According to r2SCAN, YPd2GeSi (I4mm) has a N_4d(E_F) of Y in states/(eV·Y atom) of 0.64, a N_4d(E_F) of Pd in states/(eV·Pd atom) of 0.33, a N_4s(E_F) of Ge in states/(eV·Ge atom) of 0.043, a N_4p(E_F) of Ge in states/(eV·Ge atom) of 0.35 and a N_3p(E_F) of Si in states/(eV·Si atom) of 0.32. At the r2SCAN+rVV10 level, RbAgAl2Br8 (P-3) shows an E above hull of 0.0 meV per atom, an atomisation energy per atom of 3.24 eV per atom and a theoretical density of 3.97 g/cm³. According to r2SCAN, hexagonal LaZnSn (P-6m2) has a number of 5d electrons per lanthanum atom in filled states of 2.3, a DOS-weighted average of E − E_F over occupied La 5d states of -1.96 eV, a number of 4f electrons per lanthanum atom in filled states of 0.1, a DOS-weighted average of E − E_F over occupied La 4f states of -1.57 eV, a number of 3d electrons per zinc atom in filled states of 9.9 and a DOS-weighted average of E − E_F over occupied Zn 3d states of -7.54 eV. According to r2SCAN, monoclinic La3Au4Zn2 (C2/m) has a cell volume per atom of 23.6 Å^3/atom. According to r2SCAN, monoclinic Y6C2TeS3 (C2/m) has a total DOS at the Fermi energy calculated with SOC of 0.30 per eV per atom. At the r2SCAN level, orthorhombic Ba2ZnSn3 (Fmmm) shows a total DOS at the Fermi energy calculated with SOC of 0.45 per eV per atom. At the r2SCAN+rVV10 level, SrSbAs (Cm) shows a cell volume per atom of 28.7 Å^3/atom. According to r2SCAN, tetragonal Ni4RuGa5 (P4/mmm) has a G-modulus of 66.9 GPa, an elastic modulus (E) of 179 GPa, a transverse contraction ratio of 0.34, a theoretical density of 9.26 g/cm³, a bulk modulus of 184 GPa and a universal anisotropy factor A_U of 1.2. At the r2SCAN level, monoclinic Rb3RhF7 (Cm) shows a calculated direct band gap of 0.53 eV. At the r2SCAN+U level, monoclinic CrPa(AsO4)2 (Cm) shows a Cr spin moment magnitude (with SOC) of 3.30 μ_B, a Pa spin moment magnitude (with SOC) of 0.69 μ_B and a total spin magnetic moment with spin-orbit coupling of 3.19 μB per formula unit. According to r2SCAN, orthorhombic Y5RhGa2 (Pbam) has an imaginary part of the dielectric constant due to interband transitions at 3 eV of 10 and an imaginary part of the dielectric constant due to interband transitions at 5 eV of 6.8. According to r2SCAN, hexagonal Sr2Pd3Cu (P6_3/mmc) has a Re ε_r at 633 nm wavelength of -2.2 and an imaginary part of the dielectric function at 633 nm of 19. At the r2SCAN level, tetragonal KAuH3 (I4/mmm) shows an E_g (r2SCAN, no SOC) of 2.02 eV. At the r2SCAN level, orthorhombic YScPdPt (Amm2) shows a principal component of the electric field gradient at the yttrium site of 3.18 ×10²¹ V/m², a η of the EFG at Y of 0.82, a principal component of the electric field gradient at the scandium site of -1.02 ×10²¹ V/m², a η of the EFG at Sc of 0.83, a magnitude of the Sc quadrupole coupling constant of 5.43 MHz and a frequency of the uppermost Sc NQR line of 1.08 MHz. At the r2SCAN level, ε-AuSn2 shows a plasma frequency of 3.42 eV, a Fermi velocity v_F (rms) of 5.97 ×10⁵ m/s, a figure of merit ρ_0λ of 26.8 ×10⁻¹⁶ Ω m², a minimum plasma energy ħω_p of 2.85 eV, a largest principal plasma frequency of 3.71 eV and a resistivity × MFP along the best axis of 23.2 ×10⁻¹⁶ Ω m². At the r2SCAN+rVV10 level, tetragonal BaRhBiSb (P4/nmm) shows a magnitude of the Sb quadrupole coupling constant of 30.5 MHz and a frequency of the uppermost Sb NQR line of 9.16 MHz.